a-SiO₂ (4.1 OH/nm²), band of the Ru-C stretch of CH bonded to two C and Ru (the lower in wavenumber of 2 such; one mode per cell) at the reacting site before the step O-H* + O-Ru(EtCp)* → (O)2Ru* + EtCpH (earlier: Ru(EtCp)(dmpd) binds at O-H and loses dmpd as Hdmpd; dmpd = 2,4-dimethylpentadienyl), slab model with a cell area of 1.5 nm²
functional: PBEsol
remark: one small patch, and a learned potential made the glass
mean length of the stretching bonds: 2.106 Å